Calculated properties

[DFT-PBEsol] Fe9Se2S6 (I4/mmm, no. 139): density ρ = 6.013 g/cm3, average distance from each atom to its closest neighbor = 2.167 Å, unit-cell edge length a = 6.775 Å, c = 10.26 Å, average distance between Se and its 4 nearest neighbours = 2.328 Å, average distance between S and its 4 nearest neighbours = 2.169 Å